DFT results

At the HSEsol level, CaP₄Si₂Sr (#82) shows a net magnetization of 0.0 μB per atom.
According to DFT-PBEsol, Mg2TaN3 (P21/c) has a volume per atom of 10 Å³ per atom.
According to DFT (r2SCAN), the gadolinium silicide Gd₅Si₃ (#193) has a max. atomic moment of 7.32 μB, a volume magnetization μ0M of 2.17 T, an unsigned degree of spin polarisation at EF of 92 % and an energy change from FM to the most stable non-FM ordering of 34 meV per magnetic atom.
According to DFT (r2SCAN), the titanium niobium carbide Ti₂Nb₂C₃ (#12) has a B0 of 220 GPa.